Computed values

At the RPBE//r2SCAN+rVV10 level, the reaction HfI* + Cl* + HI(g) → HfI2* + HCl(g) at a top Hf atom (originally bonded to 4 O and 3 Cl) on chlorinated monoclinic HfO2(-111), with 9.2 Cl per nm² (1.31 nm² cell) (remark: not checked against measurements; includes the strain of a crowded layer; may include a rearrangement of the surface) shows a reaction energy of the ligand's uptake of 0.24 eV.
At the HSE06-D3(BJ)//r2SCAN+rVV10 level, the reaction Hf(OCH3)* + F* + CH3OH(g) → Hf(OCH3)2* + HF(g) at a top Hf atom (originally bonded to 6 F) on HfF₄(100) (cell area 1.52 nm²) (remark: not checked against measurements; a state may be metastable) shows a reaction energy of the ligand's uptake of 0.23 eV.
At the ωB97M-V//r2SCAN+rVV10 level, the reaction Al* + F* + HNMe2(g) → Al(NMe2)* + HF(g) at a top Al atom (originally bonded to 3 F and 3 O) on fluorinated α-Al2O3(0001), with 10.2 F per nm² (in a rebuilt form of the surface, 1.37 nm² cell) (remark: not checked against measurements; the starting site has a lower form; the surface has many rebuilt forms, and lower ones may exist) shows a reaction energy of the ligand's uptake of -0.04 eV.
At the r2SCAN+rVV10 level, the reaction Al* + F* + HNMe2(g) → Al(NMe2)* + HF(g) at a top Al atom (originally bonded to 5 F) on amorphous AlF₃ (cell area 1.39 nm²) (remark: not checked against measurements; one site of one small amorphous model) shows a reaction energy of the ligand's uptake of 0.96 eV.
According to rev-vdW-DF2//r2SCAN+rVV10, the reaction ZrBr3* + F* + SiBr4(g) → ZrBr4* + SiFBr3(g) at a top Zr atom (originally bonded to already come out onto the surface, 6.4 Å from its site, and has 6 F) on fluorine-terminated m-ZrO₂(-111) with a F surface density of 18.0 nm⁻² (with surface reconstruction, 1.33 nm² surface cell) (remark: not checked against measurements; a state may be metastable; includes a rearrangement of the surface; the surface has many rebuilt forms, and lower ones may exist; the surface is metastable, as it has a lower form) has a reaction energy of the ligand's uptake of -0.07 eV.